When Fe6Ge5 [C2/m] (at 300 K) is calculated with DFT (r2SCAN), the phonon frequency at 50% of cumulative κ_lat (grain size 100 nm) is 65 1/cm and the phonon frequency at 90% of cumulative κ_lat (grain size 100 nm) is 186 1/cm.

We ran r2SCAN+rVV10 on LuSBr [Pmmn, orthorhombic] (at 300 kelvin) and found that its phonon frequency at 50% of cumulative κ_lat (grain size 100 nm) is 57 1/cm and its phonon frequency at 90% of cumulative κ_lat (grain size 100 nm) is 176 1/cm.